Computed values

Ga<sub>2</sub>Al<sub>2</sub>NSb<sub>3</sub> (space group Cm, no. 8); r2SCAN; density 5.127 g/cm³; mean distance to the nearest neighbour 2.284 Å; lattice constant a 13.35 Å; lattice constant b 4.017 Å; lattice constant c 7.043 Å; β of the conventional cell 100.8 °
AlInB<sub>8</sub>P<sub>6</sub>Sb<sub>4</sub> (space group Pm, no. 6), uniaxial strain ε = -2% along [010]; HSE06; calculated band gap 0.5 eV
ordered Ga<sub>0.5</sub>Al<sub>0.5</sub>As (space group P-4m2, no. 115), [100], [001] shear strain component = +3.6%; PET-OMat-S+D3(BJ) (machine-learned potential); energy relative to the unstrained cell 4.877 meV/atom; shear stress 1.895 GPa
Na<sub>2</sub>ZnSiTe<sub>4</sub> (space group I-4, no. 82), under an applied pressure of 2 GPa; r2SCAN; electron effective mass 1.03 m_e
Co-Ni compound Co<sub>4</sub>Ni (space group Immm, no. 71), under biaxial strain of -1.6% in the (100) plane; BEEF-vdW; magnetic moment 1.5 μB/atom
C<sub>2</sub>H<sub>6</sub>Cl<sub>5</sub>TaTe (space group Cmc2<sub>1</sub>, no. 36), [010], [001] shear strain component = +3.6%; MACE-MPA-0+D3(BJ) (machine-learned potential); energy relative to the unstrained cell 0.277 meV/atom; shear stress 0.125 GPa
CaZn<sub>7</sub>O<sub>8</sub> (calcium zinc oxide) (space group P3m1, no. 156); r2SCAN; formation energy -1.8 eV/atom
BrI (space group Cmcm), -1% biaxial strain in the (001) plane; revPBE0; calculated smallest direct gap 3.243 eV